DFT results

With rev-vdW-DF2, we obtain for As in place of one Ta atom 3.7 Å below the N-terminated ε-TaN(10-11) surface (remark: metastable, as a structure with a displaced host atom lies lower) a height of As relative to the top atomic plane of the clean surface of -3.65 Å, an As displacement from the ideal lattice site of 0.28 Å, an As–N NN distance of 2.08 Å, an As–Ta NN distance of 2.81 Å, a Bader charge on As of 0.89 e and a maximum relaxation distance of any host atom of 0.26 Å.